Calculated properties

DFT (PBEsol) run on TaHf2C3 (space group P-3m1) finished: D(E) averaged from about 0.2 eV below to about 0.2 eV above EF = 0.234 states/eV per atom, isotropic shear modulus μ (Hill approximation) = 213.7 GPa, E_Hill = 511.3 GPa, C11 = 557.1 GPa, C12 = 132.7 GPa, C13 = 152.8 GPa